alpha-Al₂O₃, substitutional Sn on the Al site, lowest-energy configuration for each charge state
functional: DD-r²SCAN
remark: not checked against measurements
relaxation volume at charge +1, Fermi level at the top of the valence band: 8.7 Å^3
relaxation volume in charge state +1 with the Fermi level at the conduction band minimum: 16.8 Å^3
change in formation energy per unit tensile biaxial strain in the (001) plane for charge state +1 with the Fermi level at the valence band maximum: -167 meV/%
strain coefficient of the formation energy for uniaxial stress along [100], tension positive, charge state q = +1, EF = VBM: -59 meV/%